γ-InSe:Ge (R3m) with 3.12% of In replaced by Ge (5.3 × 10^20 cm^-3), bulk layered material, dopants in the neutral charge state, periodically repeated, on the site beside 3 Se and 1 In above the midplane of its layer (along z), pristine-host r2SCAN+rVV10 cell, 3m point symmetry, without SOC
functional: TASK on r2SCAN+rVV10 geometries
remark: not checked against measurements; another form is close in energy, and other methods may prefer it
computed VBM-referenced mean energy of the in-gap impurity band (IB) for majority spin: 1.05 eV
computed E_bottom(in-gap impurity band, majority spin) − EV: 0.92 eV
computed height of the majority-spin in-gap dopant band top above the VB edge: 1.09 eV
occupied fraction of the impurity-derived majority-spin gap states: 100 %
weight of the majority-spin in-gap impurity states on the Ge site: 23 %
weight of the majority-spin in-gap impurity band on the neighbors of Ge: 48 %

cerium-doped Ga2O3 in the α (R-3c) phase (Ce on 3.12% of Ga sites, 1.3×10²¹ Ce atoms per cm³), neutral dopants in a periodic supercell, undoped r2SCAN lattice parameters, without SOC
functional: LAK on r2SCAN geometries
remark: not checked against measurements; dopant states pin the Fermi level, so the carrier count is an estimate; the valence band edge is ill-defined
computed VBM-referenced mean energy of the in-gap impurity band (IB) for majority spin: 0.17 eV
computed E_bottom(in-gap impurity band, majority spin) − EV: 0.02 eV
computed height of the majority-spin in-gap dopant band top above the VB edge: 0.26 eV
occupied fraction of the impurity-derived majority-spin gap states: 100 %
weight of the majority-spin in-gap impurity states on the Ce site: 7 %
weight of the majority-spin in-gap impurity band on the neighbors of Ce: 44 %

SiGe (F-43m) with Mn replacing 3.12% of the Si atoms (7.3×10²⁰ cm⁻³), chemically ordered alloy, periodic neutral impurities, r2SCAN lattice of the undoped host, spin-orbit coupling neglected
functional: TASK on r2SCAN geometries
remark: not checked against measurements; its carriers are neither clearly free nor bound; the valence band edge is ill-defined
computed VBM-referenced mean energy of the in-gap impurity band (IB) for majority spin: 0.24 eV
computed E_bottom(in-gap impurity band, majority spin) − EV: 0.02 eV
computed height of the majority-spin in-gap dopant band top above the VB edge: 0.55 eV
occupied fraction of the impurity-derived majority-spin gap states: 4 %
weight of the majority-spin in-gap impurity states on the Mn site: 18 %
weight of the majority-spin in-gap impurity band on the neighbors of Mn: 30 %

Cd-substituted 4H-SiC (P63mc, 2.78% of Si atoms replaced, dopant density 1.3×10²¹ cm⁻³), ordered array of neutral impurities on hexagonal (h) sites, 4 nearest-neighbor C, pure host's r2SCAN lattice, local symmetry 3m, spin-orbit coupling neglected
functional: TASK on r2SCAN geometries
remark: not checked against measurements; another form is close in energy, and other methods may prefer it; the valence band edge is ill-defined
computed VBM-referenced mean energy of the in-gap impurity band (IB) for majority spin: 0.19 eV
computed E_bottom(in-gap impurity band, majority spin) − EV: -0.04 eV
computed height of the majority-spin in-gap dopant band top above the VB edge: 0.36 eV
occupied fraction of the impurity-derived majority-spin gap states: 99 %
weight of the majority-spin in-gap impurity states on the Cd site: 15 %
weight of the majority-spin in-gap impurity band on the neighbors of Cd: 37 %

GaP (F-43m) with Ge replacing 1.56% of the Ga atoms (3.9×10²⁰ cm⁻³), neutral dopants in a periodic supercell, undoped r2SCAN lattice parameters, without SOC
functional: LAK on r2SCAN geometries
remark: not checked against measurements; its carriers are neither clearly free nor bound
computed VBM-referenced mean energy of the in-gap impurity band (IB) for majority spin: 2.18 eV
computed E_bottom(in-gap impurity band, majority spin) − EV: 1.92 eV
computed height of the majority-spin in-gap dopant band top above the VB edge: 2.27 eV
occupied fraction of the impurity-derived majority-spin gap states: 57 %
weight of the majority-spin in-gap impurity states on the Ge site: 23 %
weight of the majority-spin in-gap impurity band on the neighbors of Ge: 33 %

2H-MoS2 (P63/mmc) with Sn on 4.17% of the Mo sites (7.7×10²⁰ cm⁻³), bulk layered crystal, periodic array of neutral dopants, at the undoped r2SCAN+rVV10 lattice, site symmetry mm2, no spin-orbit coupling
functional: LAK on r2SCAN+rVV10 geometries
remark: not checked against measurements; another form is close in energy, and other methods may prefer it; the valence band edge is ill-defined
computed VBM-referenced mean energy of the in-gap impurity band (IB) for majority spin: 0.93 eV
computed E_bottom(in-gap impurity band, majority spin) − EV: 0.68 eV
computed height of the majority-spin in-gap dopant band top above the VB edge: 1.04 eV
occupied fraction of the impurity-derived majority-spin gap states: 0.0 %
weight of the majority-spin in-gap impurity states on the Sn site: 0.0 %
weight of the majority-spin in-gap impurity band on the neighbors of Sn: 4 %

MgZnO2, Pmc2₁ phase, with 12.5% of Zn replaced by Nb (2.6 × 10^21 cm^-3), ordered alloy, charge-neutral dopants repeated periodically, cell at the pristine-host r2SCAN lattice, dopant site symmetry m (Cs), spin-orbit omitted
functional: HSE06 on r2SCAN geometries
remark: not checked against measurements; the host is distorted throughout the cell; another form is close in energy, and other methods may prefer it
computed VBM-referenced mean energy of the in-gap impurity band (IB) for majority spin: 3.32 eV
computed E_bottom(in-gap impurity band, majority spin) − EV: 2.74 eV
computed height of the majority-spin in-gap dopant band top above the VB edge: 3.47 eV
occupied fraction of the impurity-derived majority-spin gap states: 100 %
weight of the majority-spin in-gap impurity states on the Nb site: 42 %
weight of the majority-spin in-gap impurity band on the neighbors of Nb: 7 %

AlP (F-43m) with 6.25% of the P atoms replaced by O (1.5×10²¹ cm⁻³), non-SOC calculation, ordered array of charge-neutral dopants, undoped r2SCAN cell parameters, dopant point group 3m
functional: HSE06 on r2SCAN geometries
remark: not checked against measurements
computed VBM-referenced mean energy of the in-gap impurity band (IB) for majority spin: 1.53 eV
computed E_bottom(in-gap impurity band, majority spin) − EV: 1.14 eV
computed height of the majority-spin in-gap dopant band top above the VB edge: 1.61 eV
occupied fraction of the impurity-derived majority-spin gap states: 100 %
weight of the majority-spin in-gap impurity states on the O site: 13 %
weight of the majority-spin in-gap impurity band on the neighbors of O: 36 %

2H-MoSe2 (P63/mmc) with F on 1% of the Se sites (3.2×10²⁰ cm⁻³), bulk layered crystal, periodic array of neutral dopants, at the undoped r2SCAN+rVV10 lattice, site symmetry m, no spin-orbit coupling
functional: r2SCAN on r2SCAN+rVV10 geometries
remark: not checked against measurements; another form is close in energy, and other methods may prefer it
computed VBM-referenced mean energy of the in-gap impurity band (IB) for majority spin: 0.33 eV
computed E_bottom(in-gap impurity band, majority spin) − EV: 0.32 eV
computed height of the majority-spin in-gap dopant band top above the VB edge: 0.33 eV
occupied fraction of the impurity-derived majority-spin gap states: 100 %
weight of the majority-spin in-gap impurity states on the F site: 5 %
weight of the majority-spin in-gap impurity band on the neighbors of F: 62 %